[HSEsol] CsAg2As (I41/amd): V/N = 34.2 Å^3/atom